Relaxed structures from a DFT study of these cases:
- a layer of atomic H on the Si/Ti-terminated TiSi(210) surface; axes b < c < a, 10.3 H atoms/nm²
- subsurface interstitial H under the Si/Ti-terminated TiSi(210) surface; axes b < c < a
- inward diffusion of H at the Si/Ti-terminated TiSi(210) surface; axes b < c < a
- outward diffusion of H at the Si/Ti-terminated TiSi(210) surface; axes b < c < a
- the transition state for diffusion of H into the Si/Ti-terminated TiSi(210) surface; axes b < c < a

They can include metastable forms, forms that only their symmetry keeps from distorting, and reference structures, such as a clean host or a free molecule. Many lattices were held, and may come from another functional. Learned potentials proposed many of the starting structures, and made any amorphous part.

A slab (10 H, 40 Si and 40 Ti atoms), relaxed in rev-vdW-DF2 with the first 24 atoms held:
90
Lattice="10.9641 0 0 -4.5495 8.8918 0 0 0 24" pbc="T T F"
Si 2.249 3.132 5.5
Si 7.063 4.437 5.5
Si -0.026 7.578 5.5
Si 4.788 8.883 5.5
Ti 0.701 1.08 5.642
Ti 4.493 4.382 5.642
Ti -1.574 5.526 5.642
Ti 2.218 8.828 5.642
Ti 3.853 1.25 6.136
Ti 8.75 2.393 6.136
Ti 1.578 5.696 6.136
Ti 6.475 6.839 6.136
Si 6.18 2.338 6.278
Si 0.03 3.644 6.278
Si 3.905 6.785 6.278
Si -2.245 8.089 6.278
Si -0.157 1.901 7.926
Si 4.657 3.206 7.926
Si -2.432 6.347 7.926
Si 2.382 7.652 7.926
Ti 2.087 3.151 8.068
Ti 6.984 4.295 8.068
Ti -0.188 7.597 8.068
Ti 4.709 8.741 8.068
Ti 1.442 0.027 8.571
Ti 6.351 1.153 8.579
Ti -0.831 4.472 8.583
Ti 4.073 5.6 8.573
Si 3.771 1.11 8.698
Si 8.59 2.408 8.703
Si 1.492 5.561 8.69
Si 6.317 6.85 8.692
Si 8.407 0.672 10.369
Si 2.258 1.984 10.354
Si 6.136 5.118 10.36
Si -0.017 6.425 10.368
Ti -0.316 1.921 10.501
Ti 4.588 3.058 10.489
Ti -2.59 6.37 10.502
Ti 2.303 7.514 10.509
Ti 1.686 4.395 10.946
Ti 7.749 3.231 10.991
Ti 5.486 7.695 10.956
Ti -0.591 8.836 10.993
Si 3.927 5.652 11.14
Si -3.167 8.785 11.13
Si 6.197 1.177 11.153
Si -0.889 4.322 11.154
Si 3.726 3.876 12.732
Si -0.151 0.763 12.783
Si -2.441 5.195 12.77
Si 1.459 8.318 12.819
Ti 2.177 1.823 12.932
Ti 5.957 5.117 12.942
Ti 8.235 0.698 12.971
Ti -0.126 6.28 12.965
Ti 5.313 1.992 13.423
Ti -3.01 7.606 13.392
Ti -0.761 3.161 13.465
Si 1.51 4.401 13.481
Ti 3.075 6.43 13.45
Si 5.391 7.551 13.489
Si 7.62 3.113 13.57
Si -0.757 8.796 13.571
Si 1.307 2.718 15.178
Ti 3.524 3.869 15.233
Si 3.948 8.355 15.238
Ti -2.585 5.07 15.274
Ti -0.238 0.667 15.366
Si 6.084 3.903 15.356
Si -0.997 7.113 15.388
Ti 1.343 8.274 15.406
Ti 2.93 0.839 15.71
Ti 0.772 5.264 15.736
Ti 5.609 6.373 15.687
Ti 7.946 1.926 15.769
Si -3.19 7.669 16.045
Si 5.288 1.8 16.064
Si -0.851 3.314 16.061
Si 3.083 6.309 16.084
H 7.225 0.288 16.465
H 1.226 1.326 16.452
H 3.644 2.434 16.555
H 7.297 5.999 16.608
H 0.538 6.981 16.613
H 9.317 0.952 16.655
H 8.507 3.61 16.705
H 2.403 4.772 16.686
H -0.078 4.112 17.22
H 4.244 6.322 17.193

A slab (10 H, 40 Si and 40 Ti atoms), relaxed in rev-vdW-DF2 with the first 24 atoms held:
90
Lattice="10.9641 0 0 -4.5495 8.8918 0 0 0 24" pbc="T T F"
Si 2.249 3.132 5.5
Si 7.063 4.437 5.5
Si -0.026 7.578 5.5
Si 4.788 8.883 5.5
Ti 0.701 1.08 5.642
Ti 4.493 4.382 5.642
Ti -1.574 5.526 5.642
Ti 2.218 8.828 5.642
Ti 3.853 1.25 6.136
Ti 8.75 2.393 6.136
Ti 1.578 5.696 6.136
Ti 6.475 6.839 6.136
Si 6.18 2.338 6.278
Si 0.03 3.644 6.278
Si 3.905 6.785 6.278
Si -2.245 8.089 6.278
Si -0.157 1.901 7.926
Si 4.657 3.206 7.926
Si -2.432 6.347 7.926
Si 2.382 7.652 7.926
Ti 2.087 3.151 8.068
Ti 6.984 4.295 8.068
Ti -0.188 7.597 8.068
Ti 4.709 8.741 8.068
Ti 1.445 0.027 8.585
Ti 6.348 1.155 8.579
Ti -0.833 4.47 8.576
Ti 4.075 5.598 8.571
Si 3.769 1.113 8.698
Si 8.591 2.403 8.695
Si 1.496 5.557 8.695
Si 6.314 6.856 8.703
Si 8.404 0.674 10.367
Si 2.256 1.976 10.366
Si 6.133 5.118 10.358
Si -0.018 6.424 10.356
Ti -0.317 1.915 10.502
Ti 4.579 3.067 10.5
Ti -2.59 6.371 10.491
Ti 2.309 7.508 10.496
Ti 7.754 3.243 10.957
Ti 1.689 4.387 10.974
Ti 5.471 7.684 10.999
Ti -0.602 8.834 10.974
Si -0.882 4.321 11.142
Si 3.925 5.627 11.136
Si 6.191 1.2 11.151
Si -3.177 8.772 11.158
Si -2.436 5.211 12.745
Si -0.167 0.769 12.793
Si 3.736 3.876 12.793
Si 1.442 8.318 12.754
Ti 5.951 5.152 12.94
Ti -0.098 6.264 12.926
Ti 8.217 0.678 12.966
Ti 2.179 1.821 12.952
Ti 3.045 6.439 13.399
Ti 5.328 1.988 13.468
Si 7.65 3.109 13.494
Ti -0.754 3.181 13.456
Si 1.527 4.355 13.532
Ti -3.044 7.601 13.453
Si -0.773 8.805 13.534
Si 5.332 7.587 13.578
Si 6.162 3.943 15.214
Ti 10.589 0.72 15.332
Si 1.331 2.652 15.294
Ti -2.588 5.079 15.256
Si -1.02 7.076 15.26
Ti 1.232 8.284 15.259
Ti 3.589 3.85 15.382
Si 3.806 8.369 15.374
Ti 7.899 2.006 15.737
Ti 0.685 5.256 15.704
Ti 5.612 6.368 15.743
Ti 3.045 0.805 15.768
Si 3.003 6.257 16.047
Si 5.363 1.838 16.08
Si -0.842 3.247 16.077
Si -3.246 7.805 16.078
H 4.991 4.677 16.458
H 9.135 0.789 16.589
H 2.849 2.549 16.601
H 1.401 6.852 16.594
H 4.684 0.337 16.728
H 8.493 3.622 16.679
H 7.375 6.165 16.673
H 6.494 1.966 17.218
H -0.133 4.173 17.189
H -2.29 8.541 17.2

A slab (10 H, 40 Si and 40 Ti atoms), relaxed in rev-vdW-DF2 with the first 24 atoms held:
90
Lattice="10.9641 0 0 -4.5495 8.8918 0 0 0 24" pbc="T T F"
Si 2.249 3.132 5.5
Si 7.063 4.437 5.5
Si -0.026 7.578 5.5
Si 4.788 8.883 5.5
Ti 0.701 1.08 5.642
Ti 4.493 4.382 5.642
Ti -1.574 5.526 5.642
Ti 2.218 8.828 5.642
Ti 3.853 1.25 6.136
Ti 8.75 2.393 6.136
Ti 1.578 5.696 6.136
Ti 6.475 6.839 6.136
Si 6.18 2.338 6.278
Si 0.03 3.644 6.278
Si 3.905 6.785 6.278
Si -2.245 8.089 6.278
Si -0.157 1.901 7.926
Si 4.657 3.206 7.926
Si -2.432 6.347 7.926
Si 2.382 7.652 7.926
Ti 2.087 3.151 8.068
Ti 6.984 4.295 8.068
Ti -0.188 7.597 8.068
Ti 4.709 8.741 8.068
Ti 1.441 0.027 8.572
Ti 6.35 1.154 8.585
Ti -0.831 4.472 8.585
Ti 4.071 5.601 8.574
Si 3.773 1.109 8.701
Si 8.591 2.407 8.701
Si 1.492 5.562 8.694
Si 6.316 6.852 8.694
Si 6.13 5.116 10.349
Si 8.404 0.673 10.368
Si 2.259 1.979 10.354
Si -0.018 6.42 10.371
Ti -0.313 1.915 10.494
Ti 4.585 3.062 10.49
Ti -2.59 6.362 10.499
Ti 2.3 7.516 10.506
Ti 7.745 3.232 10.983
Ti 1.684 4.388 10.952
Ti 5.479 7.693 10.965
Ti -0.595 8.833 10.997
Si 3.919 5.653 11.148
Si -3.166 8.775 11.131
Si 6.192 1.183 11.163
Si -0.887 4.313 11.157
Si 3.728 3.873 12.742
Si -0.153 0.761 12.771
Si -2.435 5.192 12.768
Si 1.455 8.311 12.804
Ti 2.186 1.811 12.924
Ti 5.962 5.137 12.91
Ti 8.229 0.687 12.963
Ti -0.122 6.264 12.966
Ti -3.016 7.601 13.405
Ti 5.311 1.977 13.462
Ti -0.76 3.149 13.476
Si 7.622 3.104 13.544
Si 1.511 4.388 13.49
Ti 3.074 6.443 13.484
Si 5.39 7.555 13.506
Si -0.754 8.776 13.577
Si 1.302 2.694 15.186
Ti 3.514 3.832 15.243
Si 6.057 3.937 15.226
Ti -0.164 0.616 15.325
Ti 8.382 5.033 15.275
Si 3.966 8.41 15.303
Si -1.005 7.078 15.384
Ti 1.314 8.21 15.363
Ti 2.937 0.818 15.726
Ti 0.735 5.214 15.737
Ti 5.607 6.379 15.708
Ti 7.812 1.974 15.79
Si 5.268 1.741 16.077
Si -0.876 3.139 16.133
Si 3.073 6.27 16.076
Si -3.172 7.632 16.074
H 7.211 0.221 16.386
H 1.234 1.289 16.443
H 7.284 5.946 16.593
H 0.512 6.948 16.605
H 3.724 2.408 16.657
H 8.405 3.586 16.682
H 2.401 4.744 16.684
H 6.37 2.181 17.192
H -0.162 4.144 17.188
H 4.2 6.342 17.211

A slab (10 H, 40 Si and 40 Ti atoms), relaxed in rev-vdW-DF2 with the first 24 atoms held:
90
Lattice="10.9641 0 0 -4.5495 8.8918 0 0 0 24" pbc="T T F"
Si 2.249 3.132 5.5
Si 7.063 4.437 5.5
Si -0.026 7.578 5.5
Si 4.788 8.883 5.5
Ti 0.701 1.08 5.642
Ti 4.493 4.382 5.642
Ti -1.574 5.526 5.642
Ti 2.218 8.828 5.642
Ti 3.853 1.25 6.136
Ti 8.75 2.393 6.136
Ti 1.578 5.696 6.136
Ti 6.475 6.839 6.136
Si 6.18 2.338 6.278
Si 0.03 3.644 6.278
Si 3.905 6.785 6.278
Si -2.245 8.089 6.278
Si -0.157 1.901 7.926
Si 4.657 3.206 7.926
Si -2.432 6.347 7.926
Si 2.382 7.652 7.926
Ti 2.087 3.151 8.068
Ti 6.984 4.295 8.068
Ti -0.188 7.597 8.068
Ti 4.709 8.741 8.068
Ti 1.441 0.025 8.575
Ti 6.351 1.153 8.576
Ti -0.833 4.47 8.583
Ti 4.072 5.6 8.574
Si 3.771 1.11 8.699
Si 8.59 2.407 8.701
Si 1.492 5.561 8.692
Si 6.316 6.85 8.694
Si 8.405 0.673 10.365
Si 2.257 1.978 10.355
Si 6.129 5.119 10.359
Si -0.02 6.42 10.363
Ti -0.315 1.916 10.499
Ti 4.581 3.063 10.489
Ti -2.593 6.362 10.5
Ti 2.299 7.516 10.504
Ti 7.742 3.235 10.985
Ti 1.68 4.387 10.951
Ti 5.481 7.696 10.963
Ti -0.593 8.83 10.991
Si 6.191 1.183 11.146
Si 3.917 5.653 11.145
Si -3.166 8.776 11.137
Si -0.893 4.316 11.156
Si 3.723 3.881 12.741
Si -0.148 0.761 12.79
Si -2.438 5.196 12.775
Si 1.456 8.325 12.803
Ti 2.19 1.816 12.929
Ti 5.951 5.131 12.933
Ti -0.109 6.266 12.946
Ti 8.228 0.709 12.953
Ti 5.301 1.989 13.428
Ti -3.013 7.594 13.417
Ti -0.771 3.155 13.475
Si 1.508 4.384 13.488
Ti 3.063 6.447 13.465
Si 5.388 7.555 13.498
Si 7.602 3.125 13.553
Si -0.754 8.778 13.559
Si 1.303 2.682 15.184
Ti 3.507 3.87 15.244
Si 3.929 8.423 15.248
Si 6.066 3.924 15.345
Ti -2.567 5.042 15.288
Si -0.937 7.065 15.339
Ti -0.169 0.584 15.357
Ti 1.323 8.273 15.384
Ti 2.929 0.788 15.708
Ti 7.865 1.965 15.744
Ti 0.764 5.208 15.742
Ti 5.598 6.431 15.717
Si -3.085 7.609 16.04
Si 5.274 1.796 16.072
Si -0.85 3.145 16.133
Si 3.077 6.303 16.079
H 7.27 0.254 16.416
H 1.242 1.279 16.481
H 3.656 2.408 16.553
H 0.525 6.961 16.588
H 8.42 3.598 16.67
H 2.416 4.755 16.706
H 7.377 6.11 16.686
H 6.153 7.994 16.677
H -0.138 4.147 17.194
H 4.222 6.412 17.209

A slab (10 H, 40 Si and 40 Ti atoms), relaxed in rev-vdW-DF2 with the first 24 atoms held:
90
Lattice="10.9641 0 0 -4.5495 8.8918 0 0 0 24" pbc="T T F"
Si 2.249 3.132 5.5
Si 7.063 4.437 5.5
Si -0.026 7.578 5.5
Si 4.788 8.883 5.5
Ti 0.701 1.08 5.642
Ti 4.493 4.382 5.642
Ti -1.574 5.526 5.642
Ti 2.218 8.828 5.642
Ti 3.853 1.25 6.136
Ti 8.75 2.393 6.136
Ti 1.578 5.696 6.136
Ti 6.475 6.839 6.136
Si 6.18 2.338 6.278
Si 0.03 3.644 6.278
Si 3.905 6.785 6.278
Si -2.245 8.089 6.278
Si -0.157 1.901 7.926
Si 4.657 3.206 7.926
Si -2.432 6.347 7.926
Si 2.382 7.652 7.926
Ti 2.087 3.151 8.068
Ti 6.984 4.295 8.068
Ti -0.188 7.597 8.068
Ti 4.709 8.741 8.068
Ti 1.442 0.027 8.572
Ti 6.35 1.152 8.583
Ti -0.831 4.472 8.583
Ti 4.072 5.601 8.574
Si 3.772 1.11 8.697
Si 8.59 2.406 8.701
Si 1.493 5.561 8.693
Si 6.317 6.851 8.693
Si 8.406 0.673 10.374
Si 2.261 1.979 10.353
Si 6.132 5.119 10.352
Si -0.016 6.419 10.365
Ti -0.312 1.916 10.492
Ti 4.586 3.06 10.491
Ti -2.588 6.363 10.498
Ti 2.3 7.517 10.51
Ti 7.744 3.235 10.985
Ti 1.684 4.388 10.953
Ti 5.484 7.695 10.964
Ti -0.588 8.83 10.987
Si 3.921 5.655 11.146
Si -3.162 8.777 11.129
Si 6.196 1.178 11.161
Si -0.889 4.313 11.156
Si 3.728 3.881 12.739
Si -0.15 0.765 12.768
Si -2.433 5.191 12.768
Si 1.462 8.316 12.831
Ti 2.187 1.818 12.928
Ti 5.963 5.141 12.92
Ti -0.116 6.267 12.944
Ti 8.231 0.695 12.979
Ti 5.302 1.991 13.443
Ti -3.011 7.604 13.404
Ti -0.764 3.149 13.475
Si 7.61 3.118 13.544
Si 1.514 4.397 13.493
Ti 3.084 6.445 13.48
Si 5.391 7.565 13.505
Si -0.754 8.786 13.551
Si 1.319 2.702 15.192
Ti 3.531 3.863 15.239
Ti -0.155 0.623 15.32
Si 6.087 3.959 15.28
Ti -2.568 5.028 15.283
Si -1.022 7.059 15.319
Si 3.969 8.42 15.318
Ti 1.281 8.266 15.429
Ti 2.953 0.792 15.697
Ti 0.742 5.241 15.742
Ti 5.612 6.398 15.704
Ti 7.845 1.967 15.761
Si 5.315 1.87 16.063
Si -0.851 3.158 16.13
Si 3.081 6.291 16.07
Si -3.159 7.632 16.078
H 1.263 1.261 16.423
H 7.276 0.234 16.463
H 4.589 0.284 16.632
H 3.815 2.396 16.645
H 7.281 5.941 16.59
H 8.394 3.595 16.676
H 2.405 4.764 16.688
H 0.689 6.935 16.681
H -0.148 4.156 17.194
H 4.194 6.36 17.216

A slab (10 H, 40 Si and 40 Ti atoms), relaxed in rev-vdW-DF2 with the first 24 atoms held:
90
Lattice="10.9641 0 0 -4.5495 8.8918 0 0 0 24" pbc="T T F"
Si 2.249 3.132 5.5
Si 7.063 4.437 5.5
Si -0.026 7.578 5.5
Si 4.788 8.883 5.5
Ti 0.701 1.08 5.642
Ti 4.493 4.382 5.642
Ti -1.574 5.526 5.642
Ti 2.218 8.828 5.642
Ti 3.853 1.25 6.136
Ti 8.75 2.393 6.136
Ti 1.578 5.696 6.136
Ti 6.475 6.839 6.136
Si 6.18 2.338 6.278
Si 0.03 3.644 6.278
Si 3.905 6.785 6.278
Si -2.245 8.089 6.278
Si -0.157 1.901 7.926
Si 4.657 3.206 7.926
Si -2.432 6.347 7.926
Si 2.382 7.652 7.926
Ti 2.087 3.151 8.068
Ti 6.984 4.295 8.068
Ti -0.188 7.597 8.068
Ti 4.709 8.741 8.068
Ti 1.441 0.027 8.572
Ti 6.351 1.153 8.58
Ti -0.832 4.472 8.587
Ti 4.072 5.601 8.576
Si 3.773 1.11 8.697
Si 8.59 2.406 8.7
Si 1.492 5.562 8.692
Si 6.316 6.85 8.694
Si 8.406 0.673 10.37
Si 2.259 1.981 10.351
Si 6.131 5.121 10.361
Si -0.017 6.419 10.368
Ti -0.314 1.917 10.494
Ti 4.585 3.063 10.49
Ti -2.588 6.365 10.496
Ti 2.3 7.516 10.508
Ti 1.686 4.391 10.948
Ti 7.747 3.234 10.981
Ti 5.485 7.696 10.962
Ti -0.591 8.831 10.989
Si -3.162 8.778 11.132
Si 6.195 1.18 11.152
Si -0.887 4.314 11.168
Si 3.921 5.658 11.15
Si 3.73 3.881 12.738
Si -0.147 0.769 12.774
Si -2.452 5.195 12.755
Si 1.459 8.318 12.815
Ti 2.193 1.821 12.921
Ti 5.954 5.131 12.944
Ti 8.23 0.698 12.97
Ti -0.124 6.276 12.959
Ti 5.304 1.988 13.424
Ti -3.008 7.599 13.407
Si 7.6 3.121 13.546
Ti -0.775 3.153 13.499
Si 1.517 4.391 13.481
Ti 3.072 6.45 13.485
Si 5.392 7.561 13.502
Si -0.754 8.788 13.56
H -0.849 4.374 15.025
Si 1.323 2.704 15.178
Ti 3.521 3.873 15.237
Ti -0.145 0.633 15.328
Si 6.068 3.894 15.347
Ti 8.369 5.05 15.266
Si 3.983 8.414 15.301
Si -0.998 7.115 15.388
Ti 1.32 8.26 15.391
Ti 2.933 0.813 15.698
Ti 7.854 1.945 15.731
Ti 0.74 5.237 15.723
Ti 5.613 6.376 15.699
Si 5.274 1.786 16.077
Si 3.077 6.3 16.084
Si -3.174 7.627 16.068
Si -0.845 3.018 16.245
H 7.259 0.246 16.42
H 1.257 1.231 16.475
H 3.639 2.42 16.552
H 7.284 5.94 16.616
H 0.535 6.956 16.617
H 8.457 3.561 16.652
H 2.394 4.781 16.691
H -0.207 4.172 17.173
H 4.198 6.354 17.218

A slab (10 H, 40 Si and 40 Ti atoms), relaxed in rev-vdW-DF2 with the first 24 atoms held:
90
Lattice="10.9641 0 0 -4.5495 8.8918 0 0 0 24" pbc="T T F"
Si 2.249 3.132 5.5
Si 7.063 4.437 5.5
Si -0.026 7.578 5.5
Si 4.788 8.883 5.5
Ti 0.701 1.08 5.642
Ti 4.493 4.382 5.642
Ti -1.574 5.526 5.642
Ti 2.218 8.828 5.642
Ti 3.853 1.25 6.136
Ti 8.75 2.393 6.136
Ti 1.578 5.696 6.136
Ti 6.475 6.839 6.136
Si 6.18 2.338 6.278
Si 0.03 3.644 6.278
Si 3.905 6.785 6.278
Si -2.245 8.089 6.278
Si -0.157 1.901 7.926
Si 4.657 3.206 7.926
Si -2.432 6.347 7.926
Si 2.382 7.652 7.926
Ti 2.087 3.151 8.068
Ti 6.984 4.295 8.068
Ti -0.188 7.597 8.068
Ti 4.709 8.741 8.068
Ti 1.441 0.026 8.571
Ti 6.35 1.153 8.582
Ti -0.832 4.473 8.581
Ti 4.072 5.601 8.577
Si 3.771 1.111 8.694
Si 8.59 2.406 8.701
Si 1.493 5.56 8.693
Si 6.315 6.849 8.694
Si 2.259 1.979 10.35
Si 8.408 0.671 10.373
Si 6.131 5.117 10.36
Si -0.016 6.419 10.368
Ti -0.313 1.918 10.494
Ti 4.583 3.059 10.495
Ti -2.589 6.365 10.497
Ti 2.301 7.513 10.509
Ti 7.746 3.232 10.983
Ti 1.683 4.385 10.953
Ti 5.483 7.69 10.965
Ti -0.589 8.833 10.979
Si -0.892 4.318 11.148
Si -3.166 8.778 11.128
Si 6.196 1.181 11.158
Si 3.92 5.65 11.154
Si -0.149 0.76 12.772
Si 3.731 3.876 12.756
Si -2.439 5.192 12.767
Si 1.46 8.308 12.809
Ti 2.189 1.822 12.925
Ti 5.959 5.129 12.941
Ti 8.231 0.691 12.977
Ti -0.125 6.265 12.966
Ti -0.776 3.154 13.445
Ti -3.021 7.592 13.4
Ti 5.311 1.974 13.452
Si 7.611 3.111 13.545
Si 1.51 4.392 13.487
Ti 3.074 6.445 13.488
Si 5.391 7.556 13.507
Si -0.787 8.759 13.52
H 4.876 0.954 15.049
Si 1.287 2.702 15.152
Ti -0.14 0.628 15.33
Ti 3.511 3.845 15.267
Si 6.071 3.878 15.301
Ti -2.572 5.029 15.279
Si 3.994 8.407 15.318
Si -0.983 7.087 15.388
Ti 1.346 8.231 15.378
Ti 2.961 0.836 15.705
Ti 7.901 1.952 15.743
Ti 0.752 5.232 15.731
Ti 5.631 6.362 15.696
Si -0.828 3.146 16.129
Si 3.089 6.288 16.087
Si -3.155 7.621 16.051
H 7.245 0.278 16.391
Si 5.311 1.903 16.391
H 2.828 2.541 16.425
H 1.273 1.141 16.476
H 7.279 5.895 16.596
H 0.548 6.955 16.617
H 8.398 3.587 16.653
H 2.397 4.765 16.699
H -0.169 4.189 17.182
H 4.226 6.326 17.211

A slab (10 H, 40 Si and 40 Ti atoms), relaxed in rev-vdW-DF2 with the first 24 atoms held:
90
Lattice="10.9641 0 0 -4.5495 8.8918 0 0 0 24" pbc="T T F"
Si 2.249 3.132 5.5
Si 7.063 4.437 5.5
Si -0.026 7.578 5.5
Si 4.788 8.883 5.5
Ti 0.701 1.08 5.642
Ti 4.493 4.382 5.642
Ti -1.574 5.526 5.642
Ti 2.218 8.828 5.642
Ti 3.853 1.25 6.136
Ti 8.75 2.393 6.136
Ti 1.578 5.696 6.136
Ti 6.475 6.839 6.136
Si 6.18 2.338 6.278
Si 0.03 3.644 6.278
Si 3.905 6.785 6.278
Si -2.245 8.089 6.278
Si -0.157 1.901 7.926
Si 4.657 3.206 7.926
Si -2.432 6.347 7.926
Si 2.382 7.652 7.926
Ti 2.087 3.151 8.068
Ti 6.984 4.295 8.068
Ti -0.188 7.597 8.068
Ti 4.709 8.741 8.068
Ti 1.441 0.027 8.572
Ti 6.35 1.152 8.58
Ti -0.832 4.474 8.58
Ti 4.071 5.601 8.576
Si 3.773 1.109 8.698
Si 8.59 2.405 8.695
Si 1.49 5.563 8.695
Si 6.315 6.85 8.694
Si 8.405 0.67 10.369
Si 2.26 1.983 10.351
Si 6.131 5.119 10.36
Si -0.016 6.424 10.38
Ti -0.315 1.914 10.49
Ti 4.585 3.061 10.493
Ti -2.587 6.37 10.5
Ti 2.299 7.515 10.51
Ti 7.743 3.222 10.972
Ti 1.682 4.392 10.952
Ti 5.484 7.697 10.963
Ti -0.592 8.836 10.993
Si -0.887 4.31 11.144
Si 3.921 5.658 11.149
Si -3.164 8.782 11.128
Si 6.194 1.175 11.153
Si 3.723 3.884 12.739
Si -2.474 5.144 12.715
Si -0.156 0.774 12.768
Si 1.452 8.315 12.822
Ti 2.183 1.825 12.922
Ti 5.953 5.131 12.944
Ti 8.23 0.69 12.972
Ti -0.148 6.273 12.994
Ti 5.307 1.992 13.421
Ti -3.014 7.603 13.397
Si 7.608 3.104 13.544
Ti -0.766 3.162 13.467
Si 1.508 4.411 13.492
Ti 3.079 6.456 13.48
Si 5.394 7.565 13.507
Si -0.754 8.796 13.57
H -1.779 6.356 14.043
Si 1.316 2.711 15.174
Ti 3.527 3.877 15.238
Ti -0.15 0.638 15.319
Si 6.086 3.905 15.33
Ti -2.549 5.054 15.278
Si 3.987 8.417 15.318
Ti 1.331 8.283 15.407
Si -0.924 7.127 15.634
Ti 2.941 0.817 15.699
Ti 7.876 1.961 15.742
Ti 5.621 6.376 15.7
Ti 0.763 5.223 15.76
Si 5.284 1.805 16.066
Si -0.848 3.163 16.124
Si 3.084 6.301 16.087
Si -3.176 7.645 16.075
H 7.27 0.264 16.439
H 1.255 1.298 16.439
H 3.671 2.424 16.553
H 7.261 5.886 16.586
H 8.423 3.601 16.671
H 2.415 4.745 16.698
H 0.564 6.958 16.707
H -0.131 4.146 17.196
H 4.215 6.347 17.214

A slab (10 H, 40 Si and 40 Ti atoms), relaxed in rev-vdW-DF2 with the first 24 atoms held:
90
Lattice="10.9641 0 0 -4.5495 8.8918 0 0 0 24" pbc="T T F"
Si 2.249 3.132 5.5
Si 7.063 4.437 5.5
Si -0.026 7.578 5.5
Si 4.788 8.883 5.5
Ti 0.701 1.08 5.642
Ti 4.493 4.382 5.642
Ti -1.574 5.526 5.642
Ti 2.218 8.828 5.642
Ti 3.853 1.25 6.136
Ti 8.75 2.393 6.136
Ti 1.578 5.696 6.136
Ti 6.475 6.839 6.136
Si 6.18 2.338 6.278
Si 0.03 3.644 6.278
Si 3.905 6.785 6.278
Si -2.245 8.089 6.278
Si -0.157 1.901 7.926
Si 4.657 3.206 7.926
Si -2.432 6.347 7.926
Si 2.382 7.652 7.926
Ti 2.087 3.151 8.068
Ti 6.984 4.295 8.068
Ti -0.188 7.597 8.068
Ti 4.709 8.741 8.068
Ti 1.44 0.023 8.57
Ti 6.352 1.152 8.581
Ti -0.832 4.473 8.585
Ti 4.071 5.602 8.576
Si 3.772 1.109 8.702
Si 8.59 2.406 8.699
Si 1.491 5.562 8.695
Si 6.315 6.847 8.695
Si 2.208 1.987 10.31
Si 8.425 0.661 10.366
Si 6.128 5.11 10.36
Si -0.018 6.423 10.372
Ti -0.326 1.917 10.498
Ti 4.566 3.041 10.519
Ti -2.591 6.358 10.501
Ti 2.299 7.514 10.508
Ti 7.751 3.232 10.984
Ti 1.693 4.388 10.956
Ti 5.497 7.692 10.967
Ti -0.584 8.849 11.006
Si 6.246 1.162 11.144
Si 3.924 5.668 11.147
Si -3.154 8.775 11.129
Si -0.887 4.317 11.159
H 3.994 1.695 11.962
Si -0.136 0.76 12.77
Si 3.719 3.944 12.765
Si -2.436 5.188 12.777
Si 1.459 8.322 12.817
Ti 2.218 1.826 12.904
Ti 5.962 5.126 12.939
Ti 8.241 0.691 12.974
Ti -0.125 6.268 12.967
Ti 5.284 1.988 13.398
Ti -3.008 7.599 13.402
Ti -0.768 3.146 13.47
Si 7.604 3.11 13.547
Si 1.5 4.4 13.493
Ti 3.07 6.459 13.49
Si 5.396 7.555 13.507
Si -0.743 8.735 13.611
Si 1.31 2.698 15.165
Ti 3.513 3.857 15.246
Ti -0.149 0.625 15.319
Si 6.076 3.888 15.342
Ti 8.389 5.02 15.289
Si 3.988 8.406 15.318
Si -0.992 7.067 15.413
Ti 1.327 8.255 15.401
Ti 2.931 0.814 15.702
Ti 7.873 1.949 15.741
Ti 0.751 5.216 15.747
Ti 5.613 6.364 15.701
Si 5.277 1.778 16.059
Si -0.85 3.154 16.125
Si 3.076 6.287 16.093
Si -3.17 7.624 16.063
H 7.259 0.251 16.425
H 1.247 1.272 16.452
H 3.64 2.41 16.555
H 7.285 5.939 16.603
H 0.51 6.959 16.616
H 8.423 3.578 16.675
H 2.403 4.746 16.698
H -0.117 4.127 17.198
H 4.213 6.335 17.215
